Computed values

## Ta$_{2}$Fe (space group I4/mcm)
PBEsol results
E$_{f}$: -0.2 eV atom⁻¹

## TiNBr on InSe
r²SCAN+rVV10 results
binding energy per unit area: 10.6 meV/Å²
van der Waals gap: 3.54 angstrom
interface dipole Δ: -0.0208 eV